First-principles data

compound, system, functional, remark, distance from Cd to its nearest atom [Å]
an extra Cd atom in organosilicate glass (SiCOH) with two methyl groups to three Si, "charge +2, mean over cells' lowest sites", r2SCAN, this method missed its lab check; the glass is a bond-switching model, 2.25
additional cadmium atom in the amorphous InGaZnO4 matrix, "charge +2, mean over cells' lowest sites", r2SCAN, this method missed its lab check; a learned potential made the glass, 2.18
interstitial Cd in a-SiCN:H with 39 at.% H, "charge 0, mean over cells' lowest sites", r2SCAN, this method missed its lab check; the glass is a bond-switching model, 2.61